Calculated properties

Crystal & Space group & Functional & Remark & Energy of mixing from RhSb3S8 and RhSb3Se8 in the R-3m structure [meV/atom] \\
\hline
RhS$_4$Sb$_3$Se$_4$ & C2/m, no. 12 & SevenNet-0 (machine-learned potential) & doubtful: it includes the strain energy of another functional's geometry & 2.395 \\
RhS$_5$Sb$_3$Se$_3$ & Cm, no. 8 & rMS-RPBEl & doubtful: it includes the strain energy of another functional's geometry & 2.662 \\